rev-vdW-DF2 gives AlH(Me-amd) adsorbed on Al/Cu-terminated θ-CuAl2(101) (Me-amd: N,N'-dimethylacetamidinate) a d_C–C of the adsorbed species of 1.49 Å and an adsorbate Al–H bond length of 1.59 Å.